According to PET-OMat-S (machine-learned potential), Ca2Mg3Y [P4/mmm] has a minimum optical phonon frequency ω_min at the Γ point (imaginary modes negative) of 85.41 cm-1.
At the GGA-PBEsol level, Rb2In2As2O [C2/m] shows a minimum optical phonon frequency ω_min at the Γ point (imaginary modes negative) of 57.77 cm-1.
According to GGA-PBEsol, Ni5Ge [Cmme] has a minimum optical phonon frequency ω_min at the Γ point (imaginary modes negative) of 85.90 cm-1.
At the MACE-MPA-0 (machine-learned potential) level, Co3Pt4Ni [I4/mmm] shows a minimum optical phonon frequency ω_min at the Γ point (imaginary modes negative) of 79.85 cm-1.
According to PET-MAD-S 1.6 (machine-learned potential), IrSnSe [P21/c] has a minimum optical phonon frequency ω_min at the Γ point (imaginary modes negative) of 77.92 cm-1.
At the MACE-MPA-0+D3(BJ) (machine-learned potential) level, RbLiCd3O4 [Cm] shows a minimum optical phonon frequency ω_min at the Γ point (imaginary modes negative) of 58.65 cm-1.
At the GGA-PBEsol level, ZrCu2Ga [Fm-3m] shows a minimum optical phonon frequency ω_min at the Γ point (imaginary modes negative) of 140.0 cm-1.
According to GGA-PBEsol, Sc3ZnGa3Ge2 [P-62m] has a minimum optical phonon frequency ω_min at the Γ point (imaginary modes negative) of 86.61 cm-1.